Compound  Space group  Case  Theory  Remark  Result
F on O's site in amorphous InGaZnO4 of low density (4.75 g/cm³)  -  at an O site originally bonded to Ga at 1.82 Å, In at 2.07 Å, In at 2.17 Å  DD-PBE0  a learned potential made the glass; not checked against measurements; one site in one model  Fermi level, counted upwards from the conduction band minimum, at which the ion takes two electrons and parts into a neutral O vacancy and a distant ion (charge +1) -0.41 eV
O vacancy plus H close to the interface between Al$_2$O$_3$ and the (0001) face of GaN  -  depth 1.1 Å in a-Al$_2$O$_3$ from interface 1 with the Ga face (0001) of GaN  hybrid DFT (HSE06)  one site in one model; includes a wider rearrangement of the stack; not checked against measurements  binding energy (positive if bound) relative to a free H atom (charge +1 before and after) 3.55 eV; binding energy (positive if bound) relative to a free H atom (Fermi level at the CBM of GaN) 2.69 eV
clean (110) surface of tungsten  -  one impact of a neutral 50 eV Ar atom, incident at 30° from the normal, on a line that passes 0.55 Å from W at the top and 0.63 Å from W 2.1 Å below the top, slab at 0 K, at the moment of the greatest force on the projectile  RPBE on r²SCAN geometries  not checked against measurements; one trajectory, not a mean  potential energy (relative to the slab at rest and the projectile far away) 35.53 eV
hexagonal Si3 Ti5  P6$_3$/mcm  Br interstitial, ground-state configuration, Br adjacent to 6 Ti  DFT (r2SCAN)  -  shortest Br-Ti distance 2.46 Å; distance of Br from the nearest ideal Ti site 2.26 Å